Simulation summary

Crystal & Space group & Theory & Result \\
\hline
Nd3CoGaSe7 & P63 & r²SCAN & net magnetisation without the 4f contribution 0.00 μB per formula unit \\
NdCoC2 & Cc & r²SCAN & net magnetisation without the 4f contribution 0.00 μB per formula unit \\
tetragonal MgTb₂ & I4/mmm & r²SCAN & net magnetisation without the 4f contribution 0.81 μB per formula unit; magnetization excluding 4f moments 0.11 T; P(E_F) in % without 4f magnetic moments -15 \\